With SevenNet-0 (machine-learned potential), we obtain for Zr2Ta3 in R-3m a volume of 19.9 Å³ per atom.